Computed values

compound  system  method  remark  result
a free-standing (110) film of 10 cation layers cut from rock salt (Fm-3m) GaN  2×2 cell, with 3 H2O taken up on each face per 50 Å² cell  r2SCAN+rVV10  not checked against measurements; the film's outer layers changed phase  vertical distance from cation layer 1 to cation layer 2, counted from the surface and averaged over the upper and lower faces 1.895 Å; vertical distance from cation layer 2 to cation layer 3, counted from the surface and averaged over the upper and lower faces 1.466 Å; vertical distance from cation layer 3 to cation layer 4, counted from the surface and averaged over the upper and lower faces 1.542 Å; vertical distance from cation layer 4 to cation layer 5, counted from the surface and averaged over the upper and lower faces 1.464 Å; vertical distance from cation layer 5 to cation layer 6, counted from the surface and averaged over the upper and lower faces 1.511 Å
a free-standing (110) film of 8 cation layers cut from tetragonal (P42/nmc) HfO2  indexed on a 3.6 × 3.6 × 5.2 Å cell, in-plane lattice relaxed, with areas as cut, bare  r2SCAN+rVV10  not checked against measurements  interlayer separation Δz between cation planes 1 and 2 (plane 1 on the higher-vacuum-level side) 2.608 Å; interlayer separation Δz between cation planes 2 and 3 (plane 1 on the higher-vacuum-level side) 2.577 Å; interlayer separation Δz between cation planes 3 and 4 (plane 1 on the higher-vacuum-level side) 2.546 Å; interlayer separation Δz between cation planes 4 and 5 (plane 1 on the higher-vacuum-level side) 2.542 Å; interlayer separation Δz between cation planes 5 and 6 (plane 1 on the higher-vacuum-level side) 2.554 Å; interlayer separation Δz between cation planes 6 and 7 (plane 1 on the higher-vacuum-level side) 2.563 Å